tantalum vanadium molybdenum oxide (TaV₂MoO₆) (P1, no. 1), N_O (site 2 of 2), site fraction 1/18 / r2SCAN meta-GGA (remark: doubtful) / net μ_spin per cell 8 Bohr magnetons / maximum local spin moment 2.096 Bohr magnetons
iron platinum nickel nitride (Fe₂PtNiN) (P4/mmm, no. 123), Co_Fe, site fraction 1/12 / HSE06 hybrid DFT / net μ_spin per cell 38.72 Bohr magnetons / maximum local spin moment 3.281 Bohr magnetons
W2SeTe3 (P-3m1), P substituting for Se, 1 in 8 / DFT-LDA (remark: doubtful: the moment doesn't fit the electron count, so bands are partly filled on this k-mesh) / net μ_spin per cell 0.545 Bohr magnetons / maximum local spin moment 0.145 Bohr magnetons
Cd₅SSeTe₃ (Cm, no. 8), neutral V_Cd (next to 1 Se and 3 Te), supercell size: 30 atoms / optB88-vdW / net μ_spin per cell 0.019 Bohr magnetons / maximum local spin moment 0.005 Bohr magnetons
aluminium orthovanadate (AlVO₄) (P2/c, no. 13), neutral v_O (next to 2 Al and 1 V), supercell size: 24 atoms / DFT (PBEsol) / net μ_spin per cell 2 Bohr magnetons / maximum local spin moment 0.524 Bohr magnetons
magnesium scandium tantalum oxide (Mg₂ScTaO₆) (R3, no. 146), Ti_Sc, site fraction 1/4 / r2SCAN+rVV10 / net μ_spin per cell 1 Bohr magnetons / maximum local spin moment 0.829 Bohr magnetons
CuO₇Si₂Sr₂ (P4̄2₁m, no. 113), N_O (site 1 of 3), N doping level: 7.14% / TASK / net μ_spin per cell 2.99 Bohr magnetons / maximum local spin moment 0.730 Bohr magnetons
CuK₄O₂RbSe (P4/mmm, no. 123), neutral V_Cu, supercell size: 36 atoms / DFT (PBEsol) / net μ_spin per cell 1 Bohr magnetons / maximum local spin moment 0.247 Bohr magnetons
low-pressure magnesium boronitride, Ta_Mg (3-fold site), site fraction 1/24 / PBEsol+SOC (remark: doubtful: the moment doesn't fit the electron count, so bands are partly filled on this k-mesh) / net μ_spin per cell 1.967 Bohr magnetons / maximum local spin moment 0.867 Bohr magnetons / max. abs. orbital moment on a single atom 0.068 Bohr magnetons
Ruddlesden–Popper Sr3Ti2O7 (I4/mmm), P substituting for Ti, 1 in 8 / r2SCAN meta-GGA (remark: doubtful: the moment doesn't fit the electron count, so bands are partly filled on this k-mesh) / net μ_spin per cell 0.778 Bohr magnetons / maximum local spin moment 0.157 Bohr magnetons
barium strontium tantalum oxide (Ba₃SrTa₂O₉) (P3̄m1, no. 164), C_O (6-fold site), C doping level: 3.7% / r2SCAN meta-GGA / net μ_spin per cell 2 Bohr magnetons
L12 PdCu3 (Pm-3m), Co substituting for Pd, 1 in 8 / r2SCAN meta-GGA (remark: doubtful) / net μ_spin per cell 1.956 Bohr magnetons
GdTaO4 (P2/c), Ti substituting for Ta, 25% Ti / DFT (PBEsol) / net μ_spin per cell 27 Bohr magnetons / maximum local spin moment 6.848 Bohr magnetons
hafnium titanium sulfide (Hf₄TiS₁₀) (P3̄m1, no. 164), Nb_Ti, site fraction 1/4 / vdW-DF2 (remark: doubtful) / net μ_spin per cell 1 Bohr magnetons / maximum local spin moment 0.407 Bohr magnetons
beta-gallium sesquiselenide, Nb_Ga (site 2 of 2), site fraction 1/12 / r2SCAN+D3(BJ)-ATM / net μ_spin per cell 2 Bohr magnetons / maximum local spin moment 1.217 Bohr magnetons
barium titanium lead oxide (Ba₃Ti₂PbO₉) (P3̄m1, no. 164), N_O (next to 2 Ti), site fraction 1/18 / PBEsol0 / net μ_spin per cell 1 Bohr magnetons / maximum local spin moment 0.620 Bohr magnetons
S₇SeZn₈ (P4̄m2, no. 115), In_Zn (site 3 of 4), In doping level: 6.25% / DFT-LDA (remark: doubtful: the moment doesn't fit the electron count, so bands are partly filled on this k-mesh) / net μ_spin per cell 0.732 Bohr magnetons / maximum local spin moment 0.304 Bohr magnetons
magnesium lead tin telluride (MgPbSn₂Te₄) (P2/m, no. 10), Bi_Pb, site fraction 1/4 / r2SCAN meta-GGA (remark: doubtful) / net μ_spin per cell 0.349 Bohr magnetons / maximum local spin moment 0.135 Bohr magnetons
2H-barium nickel trioxide, Br_O, Br doping level: 8.33% / r2SCAN+rVV10 / net μ_spin per cell 1 Bohr magnetons / maximum local spin moment 0.808 Bohr magnetons
β-CoHO₂, neutral V_H, supercell size: 64 atoms / r2SCAN meta-GGA / net μ_spin per cell 1 Bohr magnetons
Cl₄HNa₅ (I4/mmm, no. 139), neutral V_Na (next to 2 Cl and 4 H), supercell size: 30 atoms / PBEsol+D3(BJ) / net μ_spin per cell 1 Bohr magnetons / maximum local spin moment 0.914 Bohr magnetons
B₆CLi (Amm2, no. 38), Be_Li, site fraction 1/8 / DFT (PBEsol) (remark: doubtful) / net μ_spin per cell 0.111 Bohr magnetons / maximum local spin moment 0.013 Bohr magnetons
hexagonal YGaO3 (P63cm), Re substituting for Ga, 1 in 6 / SCAN+rVV10 / net μ_spin per cell 4 Bohr magnetons / maximum local spin moment 2.997 Bohr magnetons
naquite (iron monosilicide), Zn_Fe, site fraction 1/16 / BLYP / net μ_spin per cell 0.000 Bohr magnetons / maximum local spin moment 0.000 Bohr magnetons